Calculated properties

With the RPA on formation and cohesion (on r2SCAN's orbitals), we obtain for ZnCo2W (space group Fm-3m, no. 225) (remark: from ferromagnetic hcp Co) an E_f (RPA) of 0.10 eV per atom.
With the RPA on formation and cohesion (on r2SCAN's orbitals), we obtain for CrTbSi (space group P4/nmm, no. 129) an E_f (RPA) of -0.49 eV per atom.
Calculations on Pt4Re (space group I4/m, no. 87) with the RPA on formation and cohesion (on r2SCAN's orbitals) yield an E_f (RPA) of -0.13 eV per atom and an E_coh (RPA) of 6.17 eV per atom.
With the RPA on formation and cohesion (on r2SCAN's orbitals), we obtain for InPt2Cs2 (space group Immm, no. 71) an E_f (RPA) of -0.21 eV per atom.
Calculations on hcp Rh (space group P63/mmc) with the RPA on formation and cohesion (on r2SCAN's orbitals) yield an E_f (RPA) of 0.03 eV per atom and an E_coh (RPA) of 5.62 eV per atom. As measured, Rh (Fm-3m) has a cohesive energy of 5.77 eV per atom (heat of sublimation).
With the RPA on formation and cohesion (on r2SCAN's orbitals), we obtain for Fe2TiAl (space group Fm-3m) (remark: from hcp Ti) an E_f (RPA) of -0.40 eV per atom.
Calculations on Os5W2SiB2 (space group P4/mbm, no. 127) with the RPA on formation and cohesion (on r2SCAN's orbitals) yield an E_f (RPA) of -0.22 eV per atom and an E_coh (RPA) of 7.81 eV per atom.
With the RPA on formation and cohesion (on r2SCAN's orbitals), we obtain for La2N3H3 (space group P-1, no. 2) an E_f (RPA) of -0.82 eV per atom.
Calculations on SnGaHg2 (space group I-42d, no. 122) with the RPA on formation and cohesion (on r2SCAN's orbitals) (remark: from white Sn) yield an E_f (RPA) of 0.08 eV per atom.